Computed values

At the PET-MAD-S 1.6 (machine-learned potential) level, Mg₅PdIn in P4/mmm, tetragonal (remark: without LO-TO splitting) shows a highest phonon wavenumber at q = 0 (without LO–TO splitting) of 266 cm⁻¹.

According to r2SCAN, MgLi₂SiTe₄ in I-42m, tetragonal (uniaxial strain ε = -2% along [100]) has a minimum optical phonon frequency ω_min at the Γ point (imaginary modes negative) of 50.23 cm⁻¹, a direction-averaged optical dielectric constant of 5.614 and a direction-averaged n(0) of 2.369.

At the PET-OMat-S (machine-learned potential) level, ordered AlAs₀.₂₅Sb₀.₇₅ in P3m1, trigonal shows a C44 of 24.70 GPa, a Voigt-Reuss-Hill Poisson ratio ν_VRH of 0.260, a calculated Vickers hardness (empirical relation) of 4.434 GPa, a polycrystalline longitudinal sound velocity of 4.763 km/s, an aggregate shear-wave velocity V_S of 2.713 km/s and a Θ_D (elastic) of 293.8 K.

According to HSE06, NbCu in P2/m, monoclinic has an electronic DOS in a window of about ±0.4 eV centered on the Fermi energy of 0.654 states/eV per atom.

At the LDA level, ordered Hg₀.₅Mg₀.₅Se₀.₇₅Te₀.₂₅ in P-4m2, tetragonal (+0.8% isotropic strain within the (100) plane) (remark: without LO-TO splitting) shows a highest phonon wavenumber at q = 0 (without LO–TO splitting) of 292 cm⁻¹.

At the r2SCAN level, RbScC2S5O in P1 shows a mean nearest-neighbour distance of S of 1.722 Å.

At the PET-OMAD-S (machine-learned potential) level, ordered Mo₃Sn₀.₅Ge₀.₅ in Pm-3, cubic shows a ΔE_f of -0.08 eV/atom.

At the BLYP level, MgZn₂SSe₂ in Cmc2₁, orthorhombic shows an electron effective mass of 0.15 mₑ.

According to r2SCAN, ScTi₅ in P-62m, hexagonal has a cell volume per atom of 18.3 Å^3/atom.

At the r2SCAN level, CaRh₂O₆ in P-31m, trigonal (remark: doubtful: the average over energy may be far from the value at the Fermi level itself, and can even change the other way) shows an electronic DOS in a window of about ±0.2 eV centered on the Fermi energy of 0.467 states/eV per atom.

At the LDA (VWN) level, RuTeF in P3m1, trigonal shows an electronic DOS in a window of about ±0.2 eV centered on the Fermi energy of 0.872 states/eV per atom, a mean carrier speed at the Fermi energy of 1.653 10⁵ m/s, a spin polarization around the Fermi energy of -67.08 % and a maximum spin magnetic moment on a single atom of 0.802 μ_B.

Measurements on YS (Fm-3m) find a bulk modulus of 93 GPa. At the PET-OMAD-S (machine-learned potential) level, rock-salt yttrium monosulfide in Fm-3m, cubic shows a bulk modulus K of 96 GPa.